Computed values

two-atom system of uncharged Ge and Ta in free space, lowest state found, referenced to the free atoms | scalar-relativistic LDA (remark: not checked against measurements; lacks spin-orbit coupling, which matters here) | interatomic potential at 1.6 Å: 8.524 eV | interatomic potential at 1.8 Å: 0.352 eV | interatomic potential at 2 Å: -3.011 eV | interatomic potential at 2.2 Å: -4.058 eV